## monoclinic YSc₂In₃N₆ (yttrium scandium indium nitride) [Cm], neutral Sc vacancy defect (site 1 of 2), 24-atom cell, from the pure elements
SevenNet-0 (machine-learned potential) results
formation energy: 6.95 eV